DFT results

Task: estimate the r2SCAN result for Ga substituting for Cd (site 4 of 5) in Cd7HgS7Se in Cm (1 in 14).
Answer: substitution energy 0.9 eV

Task: estimate the optB86b-vdW result for germanium phosphide (GeP) in R-3m.
Answer: density of states within about 0.2 eV of the Fermi level 0.053 states/eV per atom

Q: What does PBEsol give for a S dopant on an O site in BaRhSbO6 in P312 (16.7% S substitution)?
A: The net spin moment of the cell is 2 μB and the largest spin moment on one atom is 0.804 μB.

Q: What does MACE-MPA-0 (machine-learned potential) give for Pd2P in Cmc21 (remark: doubtful: it relaxed to a cell whose proportions differ from the given one's by over 8%)?
A: The formation energy is -0.4 eV per atom.

Task: estimate the WC result for SnCd2HgSe4 in I-4 (remark: doubtful: it includes the strain energy of another functional's geometry).
Answer: formation energy -0.4 eV per atom

Q: What does LDA give for a sheet of Ni2SnTe2 in P63/mmc (1 layer)?
A: The formation energy is -0.1 eV per atom.

Q: What does r2SCAN give for the (100) surface of LaAu2ZnGa in I-4m2 (4.3 Å film)?
A: The work function is 4.1 eV.

Task: estimate the vdW-DF2 result for Sc3Mn2PdGe3 in Amm2 (remark: not the ground state).
Answer: theoretical band gap 0.0 eV